Within SevenNet-l3i5 (machine-learned potential), a neutral H interstitial in C in Fmmm (48-atom cell, from the pure elements) (remark: doubtful: it includes the strain energy of another functional's geometry) is found to have a formation enthalpy of 1.77 eV.